Simulation summary

Q: What does PET-OMat-S (machine-learned potential) give for MnIrCoAl [P4/nmm] (+2.4% uniaxial strain along [001])?
A: The energy relative to the unstrained cell is 2.955 meV/atom and the uniaxial stress, positive in tension is 2.894 GPa.

Task: estimate the r2SCAN+D3(BJ)-ATM result for V3Se [I-42m] (on the lattice of V3S).
Answer: computed band gap 0.00 eV

Q: What does DFT-r2SCAN give for Cu5AuAg2In6Sn2 [Fmm2] (-1.2% biaxial strain in the (010) plane)?
A: The mean in-plane stress, positive in tension is -1.392 GPa.

Task: estimate the TM result for rhombohedral intermetallic Sc2Mn3Ga [R-3m] (under 5 GPa).
Answer: volume 13.9 Å³ per atom